First-principles data

We ran r2SCAN+rVV10 on HfO2 (polar orthorhombic, Pca2_1) with Sr on 3.12% of cation sites and O-site vacancies of which 1.56% of O sites are compensating and 3.12% uncompensated (zero stress, single Hf31SrO61 SQS, single domain, axis 1 ∥ long axis, axis 3 ∥ P (fluorite reference)) (remark: not checked against measurements) and found that its piezo coefficient d33 is -2.9 pm/V, its piezo coefficient d31 is -1.9 pm/V, its piezo coefficient d32 is -2.1 pm/V, its piezo coefficient d15 is -2.4 pm/V, its piezo coefficient d24 is 5.9 pm/V and its clamped-film piezoelectric coefficient d33,f along c is -4.15 pm/V.

When polar orthorhombic (Pca21) HfO2 with Sc on 3.12% of the cation sites and P on 3.12% of the cation sites (zero stress, single Hf30ScPO64 SQS, single domain, axis 1 ∥ long axis, axis 3 ∥ P (fluorite reference)) is calculated with r²SCAN (remark: not checked against measurements), the piezo coefficient d33 is -1.1 pm/V, the piezo coefficient d31 is -5.1 pm/V, the piezo coefficient d32 is -2.0 pm/V, the piezo coefficient d15 is -3.9 pm/V, the piezo coefficient d24 is 6.6 pm/V and the clamped-film piezoelectric coefficient d33,f along c is -3.16 pm/V.

We ran LDA on polar orthorhombic (Pca21) HfO2 with Sr on 6.25% of the cation sites and Ta on 12.5% of the cation sites (zero stress, single Hf26Ta4Sr2O64 SQS, single domain, axis 1 ∥ long axis, axis 3 ∥ P (fluorite reference)) (remark: not checked against measurements) and found that its piezo coefficient d33 is -1.3 pm/V, its piezo coefficient d31 is -2.5 pm/V, its piezo coefficient d32 is -2.4 pm/V, its piezo coefficient d15 is -0.7 pm/V, its piezo coefficient d24 is 10.2 pm/V and its clamped-film piezoelectric coefficient d33,f along c is -2.89 pm/V.

We ran HSE06 on polar orthorhombic (Pca21) HfO2 with Y on 9.38% of the cation sites and V on 9.38% of the cation sites (zero stress, single Hf26Y3V3O64 SQS, single domain, axis 1 ∥ long axis, axis 3 ∥ P (fluorite reference)) (remark: not checked against measurements; the polar phase is strongly distorted; uncertain, as one strain is very soft) and found that its piezo coefficient d33 is -12.9 pm/V, its piezo coefficient d31 is -24.1 pm/V, its piezo coefficient d32 is -1.1 pm/V, its piezo coefficient d15 is -229.0 pm/V and its piezo coefficient d24 is 8.6 pm/V.